half-Heusler LiZnN(110)/cubic Ge(110) interface by r2SCAN+rVV10 => ideal work of separation 1.53 J m⁻², shortest interfacial contact distance 1.94 angstrom, dipole-induced potential shift at the interface -1.31 eV
perovskite GdScO3(100)/cubic BP(110) heterojunction by r2SCAN+rVV10 with HSE06 band edges (remark: 4f levels left out) => VBO (GdScO3 relative to BP) -3.11 eV, CBO (GdScO3 relative to BP) 1.22 eV
F-43m ZnTe(110) on P42/mnm MgH2(110) by r2SCAN+rVV10 with HSE06 band edges => VBO (ZnTe relative to MgH2) 2.49 eV, CBO (ZnTe relative to MgH2) -0.351 eV
NaCl-type NdSb(100) deposited on rhombohedral In6WO12(11-20) by r2SCAN+rVV10 with HSE06 band edges (remark: this method failed a lab check: a barrier's change between two metals on one substrate; 4f levels left out) => electron injection barrier 0.204 eV, hole injection barrier 3.52 eV
hexagonal Ru(10-11)/hexagonal AlN(11-20) interface by r2SCAN+rVV10 => shortest interfacial contact distance 2.08 angstrom, dipole-induced potential shift at the interface 0.874 eV
hexagonal Co(10-10)/tetragonal Zr5Te4(110) interface by r2SCAN+rVV10 => ideal work of separation 2.01 J m⁻², shortest interfacial contact distance 2.58 angstrom, work function of Co minus that of Zr5Te4 1.23 eV
V6Ga2N (I4/mmm) by DFT (r2SCAN) => volume 12.7 Å³ per atom
ordered MgTe0.5Se0.5 (R3m) by r2SCAN+rVV10 => density 3.58 g/cm³, energy relative to the most stable decomposition products 38 meV per atom, cohesion energy 3.42 eV/atom